Task: estimate the MACE-MPA-0+D3(BJ) (machine-learned potential) result for antimony substituting for sulfur (next to 1 Hg and 3 Zn) in Cd2HgZn3S6 (P3m1, no. 156) (1 out of 18).
Answer: ΔE_sub 2.22 eV

Q: What does r2SCAN+rVV10 give for nitrogen substituting for oxygen (site 4 of 8) in ordered Hf0.5Ti0.5GeO4 (Cm, no. 8) (1 out of 24)?
A: The ΔE_sub is 4.65 eV.

Q: What does PET-OMat-S (machine-learned potential) give for La substituting for Y in YCu2BiO2Se2 (P4mm) (1 in 4)?
A: The ΔE_sub is -0.09 eV.

Task: estimate the SevenNet-0 (machine-learned potential) result for nickel substituting for cobalt in W2IrCo (P4/mmm, no. 123) (1 out of 8).
Answer: ΔE_sub -0.35 eV

Q: What does LDA give for indium substituting for zirconium in ZrSiC2 (P3m1, no. 156) (1 out of 9) (remark: doubtful: it includes the strain energy of another functional's geometry)?
A: The ΔE_sub is 2.89 eV.

Q: What does HSE give for beryllium substituting for silicon in CrB-type ScSi (1 out of 14) (remark: doubtful: it includes the strain energy of another functional's geometry)?
A: The ΔE_sub is 1.16 eV.

Task: estimate the GGA-PBEsol result for Ag substituting for Hg (site 1 of 2) in CuHg2BS4 (I-4) (1 in 8).
Answer: ΔE_sub 0.34 eV

Q: What does LDA give for magnesium substituting for gallium (next to 4 As) in ordered Ga0.5Al0.5As0.5Sb0.5 (R3m, no. 160) (1 out of 8) (remark: doubtful: it includes the strain energy of another functional's geometry)?
A: The ΔE_sub is -0.08 eV.

Task: estimate the HSE result for Ge substituting for S in zinc-blende BeS (F-43m) (1 in 27).
Answer: ΔE_sub 6.08 eV

Task: estimate the mBEEF result for indium substituting for zinc in Cu2ZnSiSSe3 (Cm, no. 8) (1 out of 4) (remark: doubtful: it includes the strain energy of another functional's geometry).
Answer: ΔE_sub 1.35 eV

Q: What does HSE give for cadmium substituting for silver in Ag2GaAl4 (R-3m, no. 166) (1 out of 8)?
A: The ΔE_sub is 0.50 eV.

Q: What does MACE-MPA-0 (machine-learned potential) give for germanium substituting for antimony in InSbO3 (R3m, no. 160) (1 out of 7)?
A: The ΔE_sub is 0.45 eV.

Q: What does GGA-PBEsol give for antimony substituting for vanadium in L12 VRh3 (1 out of 8)?
A: The ΔE_sub is 0.52 eV.

Task: estimate the TM result for cobalt substituting for nickel in LaRhNiP2 (Cmme, no. 67) (1 out of 6) (remark: doubtful: it includes the strain energy of another functional's geometry).
Answer: ΔE_sub -0.15 eV

Q: What does MACE-MPA-0 (machine-learned potential) give for Mo substituting for Fe (next to 4 Fe and 4 Ge) in Fe3Ge (Fm-3m) (1 in 24)?
A: The ΔE_sub is 0.67 eV.

Q: What does OFR2 give for B substituting for P in BaPdP (P213) (1 in 16) (remark: doubtful: it includes the strain energy of another functional's geometry)?
A: The ΔE_sub is 2.25 eV.